At the PBEsol level, the Sr-Li-Au-Al compound SrLi2Au2Al2 (space group R-3m, rhombohedral) (on the lattice of SrMg2Au2Al2) shows a mean density of states in a window of roughly ±0.2 eV centred on EF of 0.510 states/eV per atom, an isotropic shear modulus μ (Hill approximation) of 10.36 GPa, a Young's modulus (Voigt–Reuss–Hill average) of 28.05 GPa, an elastic stiffness coefficient c11 of 86.96 GPa, an elastic stiffness coefficient c12 of 47.31 GPa and an elastic stiffness coefficient c13 of 16.40 GPa.
At the LDA level, Ti2AsPSe8 (space group C2/m, monoclinic) shows a mean density of states in a window of roughly ±0.4 eV centred on EF of 0.423 states/eV per atom.